Computed values

optB86b-vdW on r2SCAN geometries run on HfB2 (P6/mmm), B-site Bi, chemical-potential range limited by precipitation of the pure elements or by vacancies forming spontaneously, without other compounds as competing phases (remark: not checked against measurements; may not be converged with the cell's size) finished: solution energy (Hf-rich, Bi from bulk Bi) = 9.81 eV, solution energy (B-rich, Bi from bulk Bi) = 11.38 eV
r2SCAN run on TaN (P-6m2), interstitial Be (remark: not checked against measurements) finished: solution energy (against bulk Be) = 3.26 eV